DFT results

AlGaMo(010) surface (Cmcm) / the study of adsorption in HSE06+D4 (starting from r2SCAN's structures) / ΔE_ads of H (HSE06-D4): -0.39 eV
Hf6ScN8(100) surface (Fm-3m) / the study of adsorption in HSE06+D4 (starting from r2SCAN's structures) / ΔE_ads of H (HSE06-D4): -0.69 eV
Zr3TaN4 (Pm-3m), (100) surface / the study of adsorption in HSE06+D4 (starting from r2SCAN's structures) / ΔE_ads of H (HSE06-D4): -0.75 eV / ΔE_ads of N (HSE06-D4): 0.07 eV / difference in adsorption energies ΔE_ads(H) − ΔE_ads(N) from D4-corrected HSE06: -0.82 eV
chalcopyrite BeSiAs2(110) surface, slab: large / the study of adsorption in HSE06+D4 (starting from r2SCAN's structures) / ΔE_ads of H (HSE06-D4): -0.34 eV
VTaSiO7(100) surface (P2_13) / the study of adsorption in HSE06+D4 (starting from r2SCAN's structures) / ΔE_ads of H (HSE06-D4): -2.69 eV
Ba19Se21(210) surface (P-1), slab: large / the study of adsorption in HSE06+D4 (starting from r2SCAN+rVV10's structures) / ΔE_ads of H (HSE06-D4): -0.27 eV
AlZnCuNi(110) surface (F-43m) / the study of adsorption in HSE06+D4 (starting from r2SCAN's structures) / ΔE_ads of H (HSE06-D4): -0.39 eV
Hf2Ge2PS(001) surface (P4/nmm) / the study of adsorption in HSE06+D4 (starting from r2SCAN's structures) / ΔE_ads of H (HSE06-D4): 0.83 eV / HSE06-D4 adsorption energy of CO: -0.65 eV / hydrogen adsorption energy minus CO adsorption energy from HSE06 with the D4 dispersion correction: 1.48 eV
Cu3Te2(001) surface (P2_1/m) / the study of adsorption in HSE06+D4 (starting from r2SCAN's structures) / ΔE_ads of H (HSE06-D4): 0.67 eV / HSE06-D4 adsorption energy of CO: -0.46 eV / hydrogen adsorption energy minus CO adsorption energy from HSE06 with the D4 dispersion correction: 1.12 eV
PdSe2O5(100) surface (C2/c) / the study of adsorption in HSE06+D4 (starting from r2SCAN+rVV10's structures) / ΔE_ads of H (HSE06-D4): 0.41 eV
Zn3Ni2Si(100) surface (Fd-3m) / the study of adsorption in HSE06+D4 (starting from r2SCAN's structures) / ΔE_ads of H (HSE06-D4): -0.58 eV / HSE06-D4 adsorption energy of CO: -1.54 eV / hydrogen adsorption energy minus CO adsorption energy from HSE06 with the D4 dispersion correction: 0.96 eV
CuSi2P3(010) surface (Cc), slab: large / the study of adsorption in HSE06+D4 (starting from r2SCAN's structures) (remark: at this coverage) / ΔE_ads of H (HSE06-D4): -0.19 eV
AuHf30SbC15TeBr28 (Cm), (001) surface / the study of adsorption in HSE06+D4 (starting from r2SCAN's structures) / ΔE_ads of H (HSE06-D4): -0.58 eV
UBaSiO6(112) surface (P4_2/m) / the study of adsorption in HSE06+D4 (starting from r2SCAN's structures) / ΔE_ads of H (HSE06-D4): -0.40 eV
chalcopyrite AgGaSe2 (I-42d), (110) surface, slab: large / the study of adsorption in HSE06+D4 (starting from r2SCAN's structures) / ΔE_ads of H (HSE06-D4): 0.92 eV
Pd4Sb (R-3m), (0001) surface / the study of adsorption in HSE06+D4 (starting from r2SCAN's structures) / ΔE_ads of H (HSE06-D4): -0.76 eV / ΔE_ads of S (HSE06-D4): -0.64 eV / difference in adsorption energies ΔE_ads(H) − ΔE_ads(S) from D4-corrected HSE06: -0.11 eV
Tl2Hf3C2(0001) surface (R-3m) / the study of adsorption in HSE06+D4 (starting from r2SCAN's structures) / ΔE_ads of H (HSE06-D4): 0.26 eV
TaGe2 (I4/mmm), (001) surface / the study of adsorption in HSE06+D4 (starting from r2SCAN's structures) / ΔE_ads of H (HSE06-D4): -0.30 eV / ΔE_ads of Cl (HSE06-D4): -1.08 eV / difference in adsorption energies ΔE_ads(H) − ΔE_ads(Cl) from D4-corrected HSE06: 0.78 eV
ZnMo4Ti2GeC4(0001) surface (P-6m2) / the study of adsorption in HSE06+D4 (starting from r2SCAN's structures) / ΔE_ads of H (HSE06-D4): -1.09 eV
InNa5O4(101) surface (Pmmn) / the study of adsorption in HSE06+D4 (starting from r2SCAN's structures) (remark: at this coverage) / ΔE_ads of H (HSE06-D4): -0.70 eV
Ti2TaC3 (Immm), (130) surface / the study of adsorption in HSE06+D4 (starting from r2SCAN's structures) / ΔE_ads of H (HSE06-D4): -0.25 eV
NiScAs(110) surface (F-43m) / the study of adsorption in HSE06+D4 (starting from r2SCAN's structures) / ΔE_ads of H (HSE06-D4): -1.29 eV
Hf4Si3As5(001) surface (Pmm2) / the study of adsorption in HSE06+D4 (starting from r2SCAN's structures) (remark: on one of two sides that nearly tie) / ΔE_ads of H (HSE06-D4): -0.51 eV
Mg3CdO4 (Cmmm), (021) surface / the study of adsorption in HSE06+D4 (starting from r2SCAN's structures) / ΔE_ads of H (HSE06-D4): 0.69 eV